Calculated properties

crystal & symmetry & method & remark & result & experiment \\
\hline
Nb3Pb/diamond (111) & - & DFT-r2SCAN & - & interfacial energy 3.25 J m⁻² & - \\
F-43m ZnSe(110) on P-4m2 AlInAs2(100) [zincblende (110)], fit 3 & - & r²SCAN+rVV10 with dielectric-dependent hybrid r²SCAN band edges & this method missed its lab check & Ev(ZnSe) - Ev(AlInAs2) -0.95 eV; Ec(ZnSe) - Ec(AlInAs2) 0.21 eV & - \\
ZrRu (110) [Pm-3m] on top of CuRhO2 (10-14) [R-3m] & - & r²SCAN+rVV10 & - & shortest nearest-neighbor distance across the interface 1.93 angstrom & - \\
WB (112) [I4_1/amd] on top of Sr2TiO4 (001) [I4/mmm] & - & r²SCAN+rVV10 & - & shortest nearest-neighbor distance across the interface 1.89 angstrom; interface dipole potential 3.26 eV & - \\
Y (0001)–C40-type TaSi2 (0001) interface & - & r²SCAN+rVV10 & this method failed its lab check & interfacial cleavage energy 3.45 J m⁻²; adhesion work (no more than twice the surface energy of the metal) 2.42 J m⁻²; contact angle (CA) 0 deg & - \\
Cu (001)–TiSi-terminated Mn5Si3-type Ti5Si3 (0001) interface & - & r²SCAN+rVV10 & - & interfacial cleavage energy 3.18 J m⁻²; adhesion work (no more than twice the surface energy of the metal) 3.18 J m⁻²; contact angle (CA) 55 deg; metal–substrate distance 1.68 angstrom & - \\
P63/mmc Ta3AlC2(0001) on Fd-3m Ge(111) & - & r²SCAN+rVV10 with HSE06 band edges & this method failed a lab check: a barrier's change between two metals on one substrate & n-type Schottky barrier height 0.48 eV; p-type Schottky barrier height 0.19 eV & - \\
interface of MgTe with Mg0.5625Hg0.4375Te grown on CdTe(001) & - & HSE06 + SOC & - & Ec(Hg0.4375Mg0.5625Te) - Ec(MgTe) -1.084 eV; Ev(MgTe) - Ev(Hg0.4375Mg0.5625Te) -0.547 eV; calculated bandgap of MgTe 2.935 eV; calculated bandgap of Mg0.5625Hg0.4375Te 1.304 eV & - \\
P63mc CdSe(0001)B on F-43m InAs(111)A & - & r²SCAN+rVV10 & - & work of separation (WoS) 1.60 J m⁻²; shortest nearest-neighbor distance across the interface 2.54 angstrom; interface dipole potential 0.61 eV & - \\
Im-3m Fe(110) on P21/m HfS3(001) & - & r²SCAN+rVV10 & this method failed a lab check: work of separation & work of separation (WoS) 2.01 J m⁻² & - \\
CuZn (110)–ζ-Fe2N-type Mo2C (110) interface & - & r²SCAN+rVV10 & - & interfacial cleavage energy 3.20 J m⁻²; adhesion work (no more than twice the surface energy of the metal) 3.20 J m⁻²; contact angle (CA) 10 deg; metal–substrate distance 1.86 angstrom & - \\
largely disordered VZr on amorphous ZrO2 & - & r²SCAN with HSE06 band edges & a learned potential made the glass; doubtful & p-type Schottky barrier height 4.224 eV & - \\
largely disordered AlLu deposited on a-Al2O3, interfacial oxygen 4.5 nm⁻² & - & r²SCAN with HSE06 band edges & a learned potential made the glass; doubtful & p-type Schottky barrier height 5.163 eV & - \\
V on amorphous Al2O3 & - & DFT-r2SCAN & a learned potential made the glass & separated-electrode WF 3.833 eV; work of adhesion Wad for rigid separation 3.112 J m⁻² & - \\
Pt/BeTe (001) & - & r²SCAN with HSE06 band edges & this method failed a lab check: a barrier's change between two contacts on one III–V crystal; this method failed a lab check: a barrier's change between two nitrides or other such compounds on Si or Ge & n-type Schottky barrier height 2.10 eV; p-type Schottky barrier height 0.30 eV & - \\
I4/mcm Ta2Si(211) on F-43m AlSb(110) & - & r²SCAN+rVV10 with HSE06 band edges & this method failed a lab check: a barrier's change between two metals on one substrate & n-type Schottky barrier height 0.82 eV; p-type Schottky barrier height 0.74 eV & - \\
Mg2Cu/SiGe (110) & - & r²SCAN with HSE06 band edges & this method failed its lab check & n-type Schottky barrier height 0.67 eV; p-type Schottky barrier height 0.36 eV & - \\
GeS (001) [Pnma] covered by MgSiN2 (010) [Pna2_1] & - & r²SCAN+rVV10 with HSE06 band edges & - & Ev(MgSiN2) - Ev(GeS) -2.22 eV; Ec(MgSiN2) - Ec(GeS) 1.68 eV & - \\
CrB (021) [Cmcm] on top of K3P (0001) [P6_3/mmc] & - & r²SCAN+rVV10 with HSE06 band edges & this method failed a lab check: a barrier's change between two metals on one substrate & n-type Schottky barrier height -0.22 eV; p-type Schottky barrier height 1.09 eV & - \\
germanium (Ge) & Fd-3m & DFT-r2SCAN & a coarse k-mesh leaves it low & clamped-ion permittivity 15.1 & Ge (cubic, Fd-3m): electronic permittivity = 16 \\
PbI2/GaSe heterobilayer & - & r²SCAN+rVV10 & - & areal binding energy 9.81 meV/Å^2; d_int 3.67 angstrom; interface dipole energy -0.024 eV & - \\
Pm-3m HoTl(110) on P42/mnm CrO2(100) & - & r²SCAN+rVV10 & - & work of separation (WoS) 4.24 J m⁻²; shortest nearest-neighbor distance across the interface 2.11 angstrom; CPD -2.70 eV & - \\
IrAs3 (110) [Im-3] on top of BeS (110) [F-43m] & - & r²SCAN+rVV10 & - & work of separation (WoS) 0.66 J m⁻²; shortest nearest-neighbor distance across the interface 2.22 angstrom; interface dipole potential -0.01 eV & - \\
In0.0625Ga0.9375As0.625P0.375/Al0.1875Ga0.8125As on GaAs(001) & - & HSE06 + SOC & - & Ec(Al0.1875Ga0.8125As) - Ec(In0.0625Ga0.9375As0.625P0.375) 0.005 eV; Ev(In0.0625Ga0.9375As0.625P0.375) - Ev(Al0.1875Ga0.8125As) -0.016 eV; calculated bandgap of In0.0625Ga0.9375As0.625P0.375 1.545 eV; calculated bandgap of Al0.1875Ga0.8125As 1.534 eV & - \\